Au3Cu [I4/mmm], (100) surface, 7.9 Å film by HSE06 hybrid DFT -> DOS near EF (about ±0.2 eV) 0.257 states/eV per atom
RhCuAl2 [No. 225], lead substitutional on aluminum, 1/16 substitution by HSE06 hybrid DFT -> substitution energy 2.70 eV